According to DFT (r2SCAN), CoNiGa2 in Fm-3m has a heat of formation of -0.28 eV atom⁻¹.